According to DFT-LDA, monoclinic CaTi2S4 in C2/m, monoclinic has an average DOS within approximately ±0.2 eV of the Fermi level of 0.597 states/eV per atom.
According to rev-vdW-DF2, hexagonal In2PCl in P-6m2, hexagonal (at p = 6 GPa) has a ΔV/V of -24.60 %.
According to PET-OMat-S (machine-learned potential), trigonal ordered Ga0.5Al0.5Sb in P3m1, trigonal ((11-20) biaxial strain, ε = -3%) (remark: without LO-TO splitting) has a top zone-centre optical mode of 322 cm-1.
According to r2SCAN meta-GGA, MgHf2O5 in Cmcm (on the lattice of MgTi2O5) has an electron effective mass m* of 1.26 m_0.
According to MACE-MPA-0 (machine-learned potential), wurtzite InN in P63mc, hexagonal ((11-20) biaxial strain, ε = -1.2%) has a wavenumber of the lowest-lying optical phonon at the Brillouin zone centre (negative if imaginary) of 89.80 cm-1.
According to DFT (PBEsol), tetragonal WSi2 in I4/mmm, tetragonal (-3.6% biaxial strain parallel to (001), zero out-of-plane strain) (remark: doubtful: differences from other cells or methods may come from unequal k-meshes, smearings or other settings) has a wavenumber of the lowest-lying optical phonon at the Brillouin zone centre (negative if imaginary) of 308.3 cm-1.
At the DFT (PBEsol) level, hexagonal GaBi in P63/mmc, hexagonal shows an average DOS within approximately ±0.2 eV of the Fermi level of 0.561 states/eV per atom.
According to SevenNet-0 (machine-learned potential), BaTiTe2H2 in Pmm2 (+0.75% biaxial strain in the (100) plane) has a wavenumber of the lowest-lying optical phonon at the Brillouin zone centre (negative if imaginary) of -133.6 cm-1.